crystal & space group & method & hyperbolic bandwidth [eV] & average interband dielectric loss factor ε″ over the 800–2500 nm band \\
\hline
CaCu2 & P6/mmm & DFT-r2SCAN & 0.12 & 13 \\
palladium diselenide & Pnnm & DFT-r2SCAN & 0.00 & 20 \\
Th3SnC & Cmcm & DFT-r2SCAN & 0.00 & 43 \\
RhPd2AgIn4 & R-3m & DFT-r2SCAN & 0.00 & 18 \\
Mg3Ag2Zn4 & C2/m & DFT-r2SCAN & 0.00 & 52 \\
Mg2Au2Bi & P4/mbm & DFT-r2SCAN & 0.00 & 34 \\
Mg2AgGa2Al2 & C2/m & DFT-r2SCAN & 0.00 & 46 \\
Co4Ni3 & Immm & DFT-r2SCAN & 0.00 & 37 \\
CaLaPtZn & Amm2 & DFT-r2SCAN & 0.00 & 49 \\
CaGaSn & P3m1 & DFT-r2SCAN & 0.13 & 6.9 \\
ordered Sr0.5Ca0.5PdAs & P-3m1 & DFT-r2SCAN & 0.67 & 8.4 \\
Ba4Cu3Au & Pmm2 & DFT-r2SCAN & 0.00 & 26 \\